Calculated properties

niobium monoselenide (P$\bar{6}$m2); GGA-PBEsol; DOS near E$_F$ (about ±0.2 eV): 0.669 states/eV per atom; average v$_F$: 5.158 10⁵ m/s
CaInSeS (R3m); BEEF-vdW; DOS near E$_F$ (about ±0.2 eV): 0.796 states/eV per atom; average v$_F$: 2.123 10⁵ m/s
Re$_3$Se$_2$Te$_4$ (P$\bar{6}$m2), in the W$_3$Se$_2$Te$_4$ lattice; rSCAN; DOS near E$_F$ (about ±0.2 eV): 0.966 states/eV per atom
B2 IrAl (Pm$\bar{3}$m), at 4 gigapascals; vdW-DF-cx; DOS near E$_F$ (about ±0.2 eV): 0.310 states/eV per atom; average v$_F$: 4.172 10⁵ m/s
RePd$_4$Ag (Pmmm); GGA-PBEsol; DOS near E$_F$ (about ±0.2 eV): 0.681 states/eV per atom
In$_2$AlAs$_2$Sb (P$\bar{3}$m1), -1.5% isotropic strain within the (0001) plane; WC; DOS near E$_F$ (about ±0.2 eV): 0.463 states/eV per atom
WZn$_7$ (I4/mmm); r2SCAN meta-GGA; DOS near E$_F$ (about ±0.2 eV): 0.230 states/eV per atom
Pd$_3$Ni$_2$AgIn$_2$ (R3m); GGA-PBEsol; DOS near E$_F$ (about ±0.2 eV): 0.572 states/eV per atom